Calculated properties

Task: estimate the TPSSh result for Al2Ga2B2As5P [#5] (remark: doubtful: it includes the strain energy of another functional's geometry).
Answer: mixing energy relative to GaAlBP3 and GaAlBAs3 in the Imm2 structure 9.463 meV per atom